Computed values

NH$_2$NH adsorbed on the (10$\bar{1}$5) surface of ruthenium precovered with 1.2 dmpd per nm², 1.69 nm² cell, dmpd: 2,4-dimethylpentadienyl / optB88-vdW//rev-vdW-DF2 (remark: the same calculation in rev-vdW-DF2 missed its lab check on clean surfaces; the clean surface was searched harder than the layer; the clean surface's cell may differ in width) / ΔE$_{ads}$ relative to the clean surface (positive = weaker adsorption) 0.24 eV